Simulation summary

dissociative electron ionisation of an isolated PH2F molecule into PH2⁺, atomic fluorine and 2 outgoing electrons by r2SCAN-D4//ωB97X-D3(BJ) (remark: not checked against measurements) -> thermochemical threshold energy at 0 K 14.76 eV
gas-phase dissociative electron attachment e⁻ + Zn(iPr)2 → Zn(iPr)⁻ + iPr by PBE0-D3(BJ)//ωB97X-D3(BJ) (remark: not checked against measurements) -> thermochemical threshold energy at 0 K 1.63 eV
TaO + F⁻ channel of DEA to gaseous TaOF by ωB97M-V//ωB97X-D3(BJ) (remark: not checked against measurements; spin-contaminated) -> thermochemical threshold energy at 0 K 2.56 eV
gas-phase electron-impact dissociative ionization e + HCNH → NH⁺ + CH + 2e, parent molecule: iminomethyl radical by CCSD(T)//ωB97X-D3(BJ) (remark: not checked against measurements; a ground state's spin is unsure; spin-contaminated) -> thermochemical threshold energy at 0 K 20.38 eV
gas-phase dissociative electron attachment e⁻ + SnCpMe3 → SnMe3⁻ + Cp by B2GP-PLYP-D3(BJ)//ωB97X-D3(BJ) (remark: not checked against measurements) -> thermochemical threshold energy at 0 K 1.00 eV
InClBr + Br⁻ channel of DEA to gaseous InClBr2 by r2SCAN-D4//ωB97X-D3(BJ) (remark: not checked against measurements) -> thermochemical threshold energy at 0 K -0.19 eV
gas-phase dissociative ionization e⁻ + BH2(NMe2) → BH(NMe2)⁺ + H + 2 e⁻ by CCSD(T)//ωB97X-D3(BJ) (remark: not checked against measurements) -> thermochemical threshold energy at 0 K 10.90 eV
AlBr + Br⁻ channel of DEA to gaseous AlBr2 by PBE0-D3(BJ)//ωB97X-D3(BJ) (remark: not checked against measurements) -> thermochemical threshold energy at 0 K -0.77 eV
gas-phase dissociative ionization e⁻ + SiH3(iBu) → SiH3⁺ + iBu + 2 e⁻ by PBE0-D3(BJ)//ωB97X-D3(BJ) (remark: not checked against measurements) -> thermochemical threshold energy at 0 K 11.68 eV
MoCl3Br + Cl⁻ channel of DEA to gaseous MoCl4Br by PBE0-D3(BJ)//ωB97X-D3(BJ) (remark: not checked against measurements) -> thermochemical threshold energy at 0 K -1.66 eV
gas-phase dissociative electron attachment e⁻ + MoOCl(OiPr) → MoCl(OiPr)⁻ + O by B2GP-PLYP-D3(BJ)//ωB97X-D3(BJ) (remark: not checked against measurements) -> thermochemical threshold energy at 0 K 5.56 eV
gas-phase dissociative electron attachment e⁻ + Se(iPr)2 → Se(iPr) + iPr⁻ by r2SCAN-D4//ωB97X-D3(BJ) (remark: not checked against measurements) -> thermochemical threshold energy at 0 K 2.74 eV
dissociative attachment (e + Al(SiH3) → SiH3⁻ + Al, gas phase) by PBE0-D3(BJ)//ωB97X-D3(BJ) (remark: not checked against measurements) -> thermochemical threshold energy at 0 K 1.04 eV
reaction MoOBr3(g) + e⁻ → MoOBr2⁺(g) + Br⁻(g) + e⁻ by PBE0-D3(BJ)//ωB97X-D3(BJ) (remark: not checked against measurements) -> thermochemical threshold energy at 0 K 8.48 eV
the gas-phase dissociative ionization e⁻ + Zr(OMe)4(OH2) → Zr(OMe)4 + H2O⁺ + 2 e⁻ by r2SCAN-D4//ωB97X-D3(BJ) (remark: not checked against measurements) -> thermochemical threshold energy at 0 K 12.78 eV
gas-phase dissociative electron attachment e⁻ + Si(SiMe3)F3 → Si(SiMe3)F2 + F⁻ by r2SCAN-D4//ωB97X-D3(BJ) (remark: not checked against measurements) -> thermochemical threshold energy at 0 K 3.41 eV
MoF4(SH) + F⁺ + 2e⁻ channel in the electron ionization of gas-phase MoF5(SH) by PBE0-D3(BJ)//ωB97X-D3(BJ) (remark: not checked against measurements) -> thermochemical threshold energy at 0 K 20.36 eV
gas-phase electron-impact dissociative ionization TiCl2(NH3) + e⁻ → NH3⁺ + TiCl2 + 2e⁻ by r2SCAN-D4//ωB97X-D3(BJ) (remark: not checked against measurements) -> thermochemical threshold energy at 0 K 11.19 eV
electron-induced heterolysis RhF(NH2) → RhF⁺ + NH2⁻ in the gas phase by B2GP-PLYP-D3(BJ)//ωB97X-D3(BJ) (remark: not checked against measurements; a ground state's spin is unsure) -> thermochemical threshold energy at 0 K 11.29 eV
Mn(CO)2 + I⁺ + 2e⁻ channel in the electron ionization of gas-phase MnI(CO)2 by r2SCAN-D4//ωB97X-D3(BJ) (remark: not checked against measurements; includes a large, rough spin-orbit shift) -> thermochemical threshold energy at 0 K 12.97 eV
electron-induced heterolysis TaF(OH) → TaF⁺ + OH⁻ in the gas phase by r2SCAN-D4//ωB97X-D3(BJ) (remark: not checked against measurements; a ground state's spin is unsure) -> thermochemical threshold energy at 0 K 11.53 eV
HfHF2 + F⁻ channel of DEA to gaseous HfHF3 by r2SCAN-D4//ωB97X-D3(BJ) (remark: not checked against measurements) -> thermochemical threshold energy at 0 K 3.82 eV
gas-phase DEA channel SiH3(NC4H8) + e⁻ → SiH3 + NC4H8⁻, ligand: pyrrolidino by ωB97M-V//ωB97X-D3(BJ) (remark: not checked against measurements) -> thermochemical threshold energy at 0 K 3.30 eV
the gas-phase dissociative electron attachment e⁻ + CoCl2(OH2) → CoCl(OH2)⁻ (as loosely held pieces) + Cl by r2SCAN-D4//ωB97X-D3(BJ) (remark: not checked against measurements; a ground state's spin is unsure) -> thermochemical threshold energy at 0 K 3.01 eV